| compound | space group | theory | remark | density of states within about 0.4 eV of the Fermi level [states/eV per atom] |
|---|---|---|---|---|
| MnGa4 | Im-3m | DFT-LDA | doubtful | 0.455 |